formula; space group; system; theory; remark; result
amorphous In-Ga-Zn oxide (In:Ga:Zn = 1:3:6); -; "O atom (bonded to 1 In, 1 Ga and 1 Zn; 2.94 Å from the defect) at interstitial H (charge -1; as H on metal; nearest metals Zn at 1.7 Å, Zn at 1.7 Å, Zn at 3.1 Å, Zn at 3.1 Å and Zn at 3.3 Å)"; HSE06 on r²SCAN geometries; "such values missed their lab check; a learned potential made the glass; usually not the lowest form at this charge"; quadrupole coupling C_Q of ¹⁷O 3.74 MHz
amorphous In-Ga oxide (In:Ga = 2:1); -; "O atom (bonded to 3 In and 1 Ga; 3.01 Å from the defect) at an O vacancy (charge +2; the missing O was bonded to 1 In and 2 Ga; nearest metals Ga at 2.1 Å, In at 2.2 Å, Ga at 2.6 Å, Ga at 2.8 Å and In at 3.6 Å)"; r2SCAN; "not checked against measurements; a learned potential made the glass; includes a lasting rearrangement of the glass; without the cell's charged background, about 0.2 eV higher per unit of positive charge; with the core hole its sign may differ"; "initial-state O 1s binding-energy shift (relative to its element's mean in the defect-free film) 0.48 eV; initial-state O 1s binding-energy shift (relative to the same atom without the defect) 0.19 eV"
magnesium monoxide (MgO); Fm-3m; Na_Mg–V_O center, charge +1, atom: O with 5 Mg at 2.01 to 2.09 Å and 1 Na at 2.17 Å, 2.2 Å from the defect; PBEsol ΔSCF on r²SCAN geometries; such values missed their lab check; core-level O 1s binding-energy shift (relative to the perfect crystal) -0.13 eV
CH3N(CH)CHCH adsorbate on the Co/Si-terminated CoSi2(110) facet; -; -; r²SCAN+rVV10//rev-vdW-DF2; the same calculation in rev-vdW-DF2 missed its lab check; formation energy (against CH4(g), NH3(g) and H2(g)) 4.18 eV
rutile tin(IV) oxide; -; He_i center, lowest-energy structure on the migration pathway; PBEsol; not checked against measurements; "lowest principal value of the elastic dipole (positive if it expands the crystal) (charge 0) 0.8 eV; middle principal value of the elastic dipole (positive if it expands the crystal) (charge 0) 0.9 eV; highest principal value of the elastic dipole (positive if it expands the crystal) (charge 0) 5.7 eV"
interstitial H in amorphous In-Ti oxide (In:Ti = 5:1); -; -; HSE06 (relaxed in HSE06); "a learned potential made the glass; not checked against measurements; leaves out levels buried in the valence band; some of its traps are shallow in r2SCAN, and may ionise in a larger cell"; standard deviation over sites of the filled Kohn-Sham defect level (charge -1, as a hydroxyl beside two trapped electrons) 0.30 eV
amorphous InZnO_x (In/Zn = 1/3); -; "O atom (bonded to 4 Zn; 3.77 Å from the defect) at interstitial H (charge +1; as a hydroxyl; nearest metals Zn at 2.4 Å, Zn at 2.4 Å, Zn at 2.6 Å, Zn at 2.6 Å and In at 2.6 Å)"; r2SCAN; "not checked against measurements; a learned potential made the glass; without the cell's charged background, about 0.2 eV higher per unit of positive charge; with the core hole its sign may differ"; "initial-state O 1s binding-energy shift (relative to its element's mean in the defect-free film) 0.09 eV; initial-state O 1s binding-energy shift (relative to the same atom without the defect) 0.10 eV"
amorphous In-Ga-Zn oxide (In:Ga:Zn = 1:4:1); -; "Ga atom (bonded to 4 O; 3.03 Å from the defect) at an O vacancy holding two H (charge 0; as two H on metals; the missing O was bonded to 3 Ga; nearest metals Ga at 2.1 Å, Ga at 2.3 Å, Ga at 2.9 Å, Zn at 3.0 Å and Ga at 3.2 Å)"; r2SCAN; "such values missed their lab check; a learned potential made the glass; includes a lasting rearrangement of the glass"; "quadrupole coupling C_Q of ⁷¹Ga -17.6 MHz; field-gradient asymmetry η 0.37"
hydroxylated (-111) face of monoclinic-phase HfO2 bearing 2.3 terminal and 2.3 bridging OH groups per square nanometer; -; "O atom (bonded to C, and to Hf of the surface; O-C 1.16 Å, O-surface Hf 2.50 Å) of intact adsorbed Co(CO)3(NO), at a coverage of 0.76/nm²"; HSE06 ΔSCF on r²SCAN+rVV10 geometries; "its lab check passed, but had no case like this; a bond of the surface opens"; "core-level O 1s binding energy (from the vacuum level of the adsorbate-free surface, calibrated to one measured line) 538.53 eV; core-level O 1s binding-energy shift (relative to the substrate's own line) 3.33 eV"
AlN (amorphous); -; reaction Al-N + CH3OH → Al-OCH3 + H-N of one molecule with one Al-N bond, lowest of all such bonds tested; r²SCAN+rVV10; "this method missed its lab check on reaction energies; a learned potential made the glass; the search is unsure in glasses with a metal"; reaction energy (from the free gas and the empty glass, negative if favourable) 1.03 eV
B solute at the fcc Ir Σ5 (001) twist boundary; -; interstitial, 1.35 solute atoms/nm²; LAK + Landauer transport; "the same calculation in r2SCAN missed its lab check on pure metals' clean boundaries; may not be converged"; "specific resistance added to the clean boundary's 0.025 fΩ m²; specific resistance 0.648 fΩ m²; mean electron reflection probability 56.4 %; Landauer conductance per area 0.8691 ×10¹⁵ S/m²"
Al2O3-covered GaN(0001); -; "Ga atom (bonded to 1 H at 1.82 Å and 4 N at 1.98 to 2.06 Å; bonded to the added H; 3.4 Å into the GaN from the interface at the Ga face (0001) of GaN) at interstitial H (charge -1; 2.7 Å into the GaN from the interface at the Ga face (0001) of GaN) in a stack"; r²SCAN ΔSCF on HSE06 geometries; "atoms' shifts narrowly missed their lab check; one small model of the interface; the glass has partly ordered"; core-level Ga 2p binding-energy shift (relative to the same atom without the defect) -0.72 eV
hydroxylated m-ZrO2(-111) slab with 4.5 bridge-bonded OH per nm² of surface; -; intact adsorbed pyrrole, at a coverage of 0.75/nm²; r²SCAN on r²SCAN+rVV10 geometries; -; shift of the vacuum level by the adsorbate (relative to the adsorbate-free surface) -0.03 eV
α-cristobalite SiO2(101) slab bearing 4.9 single silanols (≡Si-OH) per square nanometer of surface; -; band of the umbrella of CH3 bonded to O (2 modes per cell) at the reacting site after the step O-H* + SiPh(OMe)3 → O-SiPh(OMe)2* + MeOH, supercell cross-section 1.6 nm²; rev-vdW-DF2; "not checked against measurements; the product may have lower forms"; infrared intensity (per cell, field normal to the surface) 0.8 km/mol
Ru-Ti compound RuTi; Pm-3m; Sb_Ti center; optB86b-vdW on r²SCAN geometries; not checked against measurements; solution energy (against bulk Sb and bulk Ti) 1.22 eV
SiH2I adsorbed on Si-terminated NbSi2(10-12) precovered with 6.5 Br per nm²; -; 1.53 nm² cell; optB88-vdW//rev-vdW-DF2; "the same calculation in rev-vdW-DF2 missed its lab check on clean surfaces; the surface itself rearranges; the layer rearranges into a higher form than its reference, and a lower one may exist; a bond is so stretched that an adsorbate may be little more than its pieces; the clean surface was searched harder than the layer"; change in adsorption energy from the clean surface (positive if weaker) 1.14 eV
a single Ge adatom on bare GaN(10-10); -; -; PBEsol; "not checked against measurements; the adatom is metastable, as it's lower once it enters or rearranges the surface"; adsorption energy from the free atom (negative if bound) -3.136 eV
fluorite calcium difluoride; -; Na_Ca–Na_Ca center, ground-state configuration in each charge state; DD-r²SCAN; "the spin is unsure; not checked against measurements"; "transition level above valence band (+1/0) 2.64 eV; pressure coefficient of the transition level's height above the valence band (+1/0) -14 meV/GPa; pressure coefficient of the transition level's depth below the conduction band (+1/0) 85 meV/GPa"
La2Si2O7 (amorphous); -; reaction La-O + NH3 → La-NH2 + H-O of one molecule with one La-O bond, one representative site: d(La–O) = 2.68 Å, attacked La neighbors 7 O, leaving O neighbors 1 Si + 3 La, ∠La–O–X = 88°, 102°, 105° from this bond; transition-state theory on r²SCAN+rVV10; "not checked against measurements; a learned potential made the glass; other bonds change too; rough, as the saddle's unstable mode wasn't resolved; a higher saddle may lie on the way; no tunnelling or back reaction"; "log10 of the prefactor in s⁻¹ (including the zero-point term, 25 °C) 14.2; log10 of the prefactor in s⁻¹ (including the zero-point term, 400 °C) 13.4; log10 of the prefactor in s⁻¹ (including the zero-point term, 900 °C) 13.2"
structural model 3 of SiO2 on (001)-oriented Si; -; "Si atom (bonded to 1 O at 1.64 Å, 1 N at 1.71 Å and 2 Si at 2.29 to 2.34 Å; bonded to the added N; 2.5 Å into the Si from the interface) at a regular Si-Si bond with added NH (charge 0; 1.2 Å into the Si from the interface) in a stack"; PBEsol ΔSCF on HSE06 geometries; "atoms' shifts narrowly missed their lab check; one small model of the interface; the frozen core made Si's shifts 12% too large in test molecules"; "core-level Si 2p binding-energy shift (relative to the same atom without the defect) 0.43 eV; initial-state part of the Si 2p shift (relative to the same atom without the defect) 0.20 eV; final-state (screening) part of the Si 2p shift (relative to the same atom without the defect) 0.23 eV"
Ga2O3 (amorphous); -; one Ar atom, most stable location in one simulation box, center-to-nearest-atom distance in undisturbed glass: 2.62 Å, shortest contact: Ar···O 2.85 Å; r²SCAN+rVV10; "not checked against measurements; a learned potential made the glass"; "solution energy (from the free gas, negative if bound) 0.20 eV; zero-point correction to the solution energy 0.03 eV"
Br in place of one Si atom in the top plane of the Si/Ti-terminated C54-TiSi2(131) surface; -; axes a < b < c, Br relaxes off the site; RPBE on rescaled rev-vdW-DF2 geometries; the same calculation in rev-vdW-DF2 missed its lab check on pure metals; "substitution energy (Br taken from gaseous HBr minus ½ H2, Si returned to solid Si) -1.35 eV; segregation energy (from the like site 4.6 Å deep, negative if this site is favored) -3.75 eV"
reaction RuCp(CO)2* → Ru(CO)2* + (Cp)* on Ru(10-11); -; -; RPBE//rev-vdW-DF2; this method puts whole depositions too far uphill; reaction energy (each species adsorbed separately) 0.05 eV
4H-carborundum; -; N_C–O_C center, hexagonal and quasi-cubic C sites, net spin 0 μB at charge +1 and 1 μB at charge 0, metastable configuration at charge +1; r2SCAN; "one charge is never the lowest (negative U); from an extrapolated curve; such values missed their lab check"; "relaxation energy (charge 0, from the geometry of charge +1) 0.71 eV; Huang Rhys factor (charge 0, from the geometry of charge +1) 19"
diamond cubic elemental silicon; Fd-3m; Au_Si–In_Si center, charge +1, spin 1/2, about Cs symmetry, nucleus: Au with 3 Si at 2.40 to 2.43 Å and 1 In at 2.73 Å, part of the defect, 2.4 Å from the atom with the most spin; PBEsol on HSE06 geometries; -; net spin on the atom (in its Voronoi cell) 0.107 electrons
amorphous phase of In-Ga-Zn-O with 2:1:3 cation stoichiometry; -; "O atom (bonded to 2 In and 2 Zn; 3.15 Å from the defect) at an O vacancy (charge +2; the missing O was bonded to 1 Ga and 3 Zn; nearest metals Zn at 2.3 Å, Zn at 2.4 Å, Zn at 2.6 Å, Ga at 3.0 Å and Zn at 3.4 Å)"; r2SCAN; "not checked against measurements; a learned potential made the glass; without the cell's charged background, about 0.2 eV higher per unit of positive charge; with the core hole its sign may differ"; "initial-state O 1s binding-energy shift (relative to its element's mean in the defect-free film) -0.18 eV; initial-state O 1s binding-energy shift (relative to the same atom without the defect) 0.07 eV"
shorted metal-ferroelectric-metal structure of Pca2_1 Hf0.5Zr0.5O2(001) with Ti-terminated TiN(111) as top and bottom electrodes; -; 8 cation planes thick, ordered alloy, rock-salt TiN strained to fit the film, abrupt single-domain model, polarization counted from cubic fluorite, with Nb in place of the metal of the electrode's first plane at its top interface, polarized toward the top interface, planes counted from the interface that the polarization points away from; r²SCAN+rVV10; not checked against measurements; "out-of-plane polar cation-anion offset in cation plane 2 0.31 Å; out-of-plane polar cation-anion offset in cation plane 3 0.32 Å; out-of-plane polar cation-anion offset in cation plane 4 0.32 Å; out-of-plane polar cation-anion offset in cation plane 5 0.33 Å; out-of-plane polar cation-anion offset in cation plane 6 0.33 Å; out-of-plane polar cation-anion offset in cation plane 7 0.33 Å"
a-In2O3; -; In atom (bonded to 6 O at 2.10 to 2.29 Å) (the higher in coupling of 2 such), non-defective cell, melt-quench realization 7; HSE06 on r²SCAN geometries; "such values missed their lab check, which had only other elements; a learned potential made the glass"; quadrupole coupling C_Q of ¹¹⁵In 272 MHz
Os; P63/mmc; in tension along [10-10], other stresses relaxed; PBEsol; "not checked against measurements; in r2SCAN an instability sets in before the peak"; engineering tensile strain at the peak stress 17.5 %
platinum dialuminide (PtAl2); Fm-3m; vacancy-assisted antimony migration, substituting for Al, as a complex with a vacant Al site; r2SCAN; -; "Bader charge of Sb (in the lowest state) 0.31 e; magnetic moment of Sb (in the lowest state) 0 μB; relaxation volume (in the lowest state) 3.2 Å³; shortest Sb-Pt distance (in the lowest state) 2.63 Å; shortest Sb-Al distance (in the lowest state) 3.00 Å"
cobalt metal (Co); Fm-3m; Br_i center, ferromagnetic, energetically preferred site, 6-fold Co coordination of Br, relaxed Co host; RPBE; -; "vibrational energy ħω of Br in the fixed host (lowest of three modes) 25 meV; vibrational energy ħω of Br in the fixed host (middle of three modes) 25 meV; vibrational energy ħω of Br in the fixed host (highest of three modes) 32 meV"
CH3CH(CH3)CH3* → CH3CH(CH2)CH3* + H* on the Al-terminated D0₂₃ ZrAl3(110) surface; -; -; r²SCAN+rVV10//rev-vdW-DF2; the same calculation in rev-vdW-DF2 missed its lab check; "activation barrier from the adsorbed reactant 1.43 eV; energy of the transition state relative to the gas-phase reactant 1.09 eV"